{"compound": "C10H10Fe", "space_group": "P21/c", "system": "at 2 GPa", "method": "mBEEF", "electron effective mass [m_0]": 5.14}
{"compound": "C₈H₈OS₂", "space_group": "P1̄, no. 2", "method": "rVV10", "remark": "doubtful: the cell isn't fully relaxed", "electron effective mass [m_0]": 4.03}
{"compound": "KNbO3", "space_group": "Pm-3m", "method": "DFT-PBEsol", "electron effective mass [m_0]": 0.38}
{"compound": "GaAlPSb", "space_group": "P4̄m2, no. 115", "method": "DFT-r2SCAN", "electron effective mass [m_0]": 0.15}